compound & system & theory & remark & energy at a distance of 0.3 Å along the path minus the initial energy [meV per 4-atom cell] & energy at a distance of 0.73 Å along the path minus the initial energy [meV per 4-atom cell] & energy at a distance of 1.04 Å along the path minus the initial energy [meV per 4-atom cell] & energy at a distance of 1.35 Å along the path minus the initial energy [meV per 4-atom cell] & energy at a distance of 1.71 Å along the path minus the initial energy [meV per 4-atom cell] & energy at a distance of 2.04 Å along the path minus the initial energy [meV per 4-atom cell] \\
\hline
Janus monolayer of SnS-type SnSiSe₂ with the SiSe half above and the SnSe half below & uniform polarization reversal at fixed lattice, s is the path length over all atoms & r²SCAN+rVV10 & not checked against measurements; the gap closes away from the polar form, so it's sensitive to the k-mesh & 118.8 & 267.6 & 225.5 & 217.9 & 239.6 & 450.1 \\